hexagonal Sc3RhPd2Sn3 (space group P-62m, hexagonal) by r²SCAN => average Bader charge of Sc 1.58 e, average Bader charge of Rh -1.23 e, average Bader charge of Pd -1.44 e, average Bader charge of Sn -0.22 e
tetragonal GaSnBi2 (space group P4/mmm, tetragonal) by r²SCAN+rVV10 => average Bader charge of Ga 0.06 e, average Bader charge of Sn 0.11 e, average Bader charge of Bi -0.08 e